DFT results

Q: What does r²SCAN+rVV10 give for cubic Y2MgTe4 (Fd-3m) (at 300 K)?
A: The frequency ω at which the normalized cumulative κL of 100 nm grains reaches 50% is 38 cm-1 and the frequency ω at which the normalized cumulative κL of 100 nm grains reaches 90% is 128 cm-1.

Task: estimate the r²SCAN+rVV10 result for tetragonal MnSn4Te5 (I4) (at 300 K).
Answer: frequency ω at which the normalized cumulative κL of 100 nm grains reaches 50% 44 cm-1 and frequency ω at which the normalized cumulative κL of 100 nm grains reaches 90% 98 cm-1

Q: What does r²SCAN+U give for orthorhombic Bi3CoO7 (Ama2) (at 600 K)?
A: The frequency ω at which the normalized cumulative κL of 100 nm grains reaches 50% is 46 cm-1 and the frequency ω at which the normalized cumulative κL of 100 nm grains reaches 90% is 247 cm-1.

Task: estimate the r²SCAN+rVV10 result for orthorhombic Ba3AlS4Cl (Pnma) (at 300 K).
Answer: frequency ω at which the normalized cumulative κL of 100 nm grains reaches 50% 37 cm-1 and frequency ω at which the normalized cumulative κL of 100 nm grains reaches 90% 113 cm-1

Q: What does r²SCAN+U give for monoclinic Ca2CoNbO6 (P21/c) (at 600 K)?
A: The frequency ω at which the normalized cumulative κL of 100 nm grains reaches 50% is 98 cm-1 and the frequency ω at which the normalized cumulative κL of 100 nm grains reaches 90% is 345 cm-1.

Q: What does r²SCAN+U give for tetragonal MgFeRhO4 (P4122) (at 300 K)?
A: The frequency ω at which the normalized cumulative κL of 100 nm grains reaches 50% is 104 cm-1 and the frequency ω at which the normalized cumulative κL of 100 nm grains reaches 90% is 218 cm-1.

Q: What does r2SCAN give for orthorhombic BaBe2(BO3)2 (Fddd) (at 300 K)?
A: The frequency ω at which the normalized cumulative κL of 100 nm grains reaches 50% is 105 cm-1 and the frequency ω at which the normalized cumulative κL of 100 nm grains reaches 90% is 528 cm-1.

Task: estimate the r2SCAN result for hexagonal La3(TeO6)(BO3) (P63) (at 300 K).
Answer: frequency ω at which the normalized cumulative κL of 100 nm grains reaches 50% 55 cm-1 and frequency ω at which the normalized cumulative κL of 100 nm grains reaches 90% 179 cm-1

Task: estimate the r²SCAN+rVV10 result for SiSeS (Cmmm) (at 300 K).
Answer: frequency ω at which the normalized cumulative κL of 100 nm grains reaches 50% 92 cm-1 and frequency ω at which the normalized cumulative κL of 100 nm grains reaches 90% 368 cm-1

Q: What does r2SCAN give for Sm3MnAlS7 (P63) (at 300 K)?
A: The frequency ω at which the normalized cumulative κL of 100 nm grains reaches 50% is 40 cm-1 and the frequency ω at which the normalized cumulative κL of 100 nm grains reaches 90% is 112 cm-1.

Task: estimate the r2SCAN result for rhombohedral Ca4PdO6 (R-3c) (at 600 K).
Answer: frequency ω at which the normalized cumulative κL of 100 nm grains reaches 50% 92 cm-1 and frequency ω at which the normalized cumulative κL of 100 nm grains reaches 90% 317 cm-1

Task: estimate the r2SCAN result for BaGeTeO6 (P-6c2) (at 300 K).
Answer: frequency ω at which the normalized cumulative κL of 100 nm grains reaches 50% 86 cm-1 and frequency ω at which the normalized cumulative κL of 100 nm grains reaches 90% 297 cm-1

Q: What does r²SCAN+rVV10 give for tetragonal SmOBr (samarium oxybromide) (P4/nmm) (at 600 K)?
A: The frequency ω at which the normalized cumulative κL of 100 nm grains reaches 50% is 76 cm-1 and the frequency ω at which the normalized cumulative κL of 100 nm grains reaches 90% is 428 cm-1.

Q: What does r2SCAN give for rhombohedral Cu2Cr3TiS8 (R-3m) (at 300 K)?
A: The frequency ω at which the normalized cumulative κL of 100 nm grains reaches 50% is 67 cm-1 and the frequency ω at which the normalized cumulative κL of 100 nm grains reaches 90% is 158 cm-1.

Task: estimate the r²SCAN+U result for monoclinic BaCr(AsO4)2 (C2/m) (at 600 K).
Answer: frequency ω at which the normalized cumulative κL of 100 nm grains reaches 50% 131 cm-1 and frequency ω at which the normalized cumulative κL of 100 nm grains reaches 90% 473 cm-1

Task: estimate the r2SCAN result for SrY2Si3O10 (P-1) (at 600 K).
Answer: frequency ω at which the normalized cumulative κL of 100 nm grains reaches 50% 68 cm-1 and frequency ω at which the normalized cumulative κL of 100 nm grains reaches 90% 310 cm-1